Computed values

Within GGA-PBEsol, the point defect Mg(In) in Ti₃In (space group No. 223) (1 in 8) is found to have a density of states within about 0.4 eV of the Fermi level of 1.397 states/eV per atom.
Within GGA-PBEsol, the neutral point defect Oᵢ in Sc₂GeTe (space group No. 166) (28-atom cell) is found to have a density of states within about 0.4 eV of the Fermi level of 0.257 states/eV per atom.
a BiF₃(110) slab (space group No. 63) (13.7 Å film) was studied in GGA-PBEsol, where its surface energy equals 0.37 J/m².
Within HSE, Sn substituting for Au in Nb3Au2 (space group I4/mmm) (1 in 10) is found to have a substitution energy of 0.24 eV.
CoAl5 (space group P-3m1) was studied in PBEsol+SOC, where its calculated band gap equals 0.00 eV.
Within r²SCAN, Nb₂AlW₁₂ (space group No. 87) is found to have a volume of 16.1 Å³ per atom.
Within GGA-PBEsol, a FeCo₄Ni₇(001) slab (space group No. 2) (18.0 Å film) is found to have a surface energy of 2.45 J/m².
Within HSE, Sb substituting for Sn in HfSn3S7Se (space group R3m) (1 in 12) (remark: doubtful: it includes the strain energy of another functional's geometry) is found to have a substitution energy of 1.06 eV.
Within optPBE-vdW, V₃C (space group No. 63) is found to have a calculated band gap of 0.00 eV.
Ti8SiGeC4S2 (space group Imm2) was studied in r²SCAN, where its mean distance from Ge to its 6 nearest neighbours equals 2.729 Å.
Within HSEsol, SrPdAl₃ (space group No. 107) is found to have a density of states within about 0.2 eV of the Fermi level of 0.374 states/eV per atom.
Within r²SCAN, the neutral point defect V(Ga) (8-fold site) in AgGa₆ (space group No. 123) (28-atom cell) is found to have a mean outward shift of the defect site's first shell of neighbours of -0.168 Å and a largest shift of a host atom of 0.172 Å.
Within MACE-MPA-0 (machine-learned potential), a TiV₂WN₂(010) slab (space group No. 44) (8.4 Å film) is found to have a surface energy of 1.85 J/m².
Within HSE, Hf₄Bi₅Sb₃ (space group No. 42) is found to have a calculated band gap of 0.00 eV.
a Sr₃Ca₄Zn(110) slab (space group No. 123) (13.7 Å film) was studied in r²SCAN+D3(BJ), where its density of states within about 0.2 eV of the Fermi level equals 1.096 states/eV per atom.
Within r²SCAN, Ag4Al7 (space group P1) is found to have a density of states within about 0.4 eV of the Fermi level of 0.300 states/eV per atom.
Within r²SCAN, a W₂Mo₅(101) slab (space group No. 139) (9.3 Å film) is found to have a mean distance to the nearest neighbour of 2.615 Å, a distance between the film's outermost nuclei of 8.464 Å and a shortest distance between two atoms of 2.558 Å.
Bi substituting for Se (site 4 of 5) in a sheet of Ga6Se5S (1 in 15) was studied in PBEsol+D3(BJ) (remark: doubtful), where its work function equals 5.49 eV.
As substituting for Cu in Cu3Sn (space group P63/mmc) (1 in 18) was studied in GGA-PBEsol, where its density of states within about 0.4 eV of the Fermi level equals 0.279 states/eV per atom.
A (110)-cut slab of PdAl (about 10 Å thick, with In for the outermost Al) was studied in r²SCAN, where its work function equals 4.51 eV.
Within PET-MAD-S 1.6 (machine-learned potential), Li₂RaGeTe₄ (space group No. 121) is found to have an energy of formation of -0.97 eV per atom.
CsCl-type RhIn (space group Pm-3m) was studied in HISS, where its density of states within about 0.4 eV of the Fermi level equals 0.366 states/eV per atom.
A 2D sheet of TiNiSnS₃ (space group No. 11) (1 layer) was studied in vdW-DF2, where its energy of formation equals -0.80 eV per atom.
a PdAuAg₄(100) slab (space group No. 12) (4.3 Å film) was studied in r²SCAN+SOC, where its density of states within about 0.2 eV of the Fermi level equals 0.308 states/eV per atom.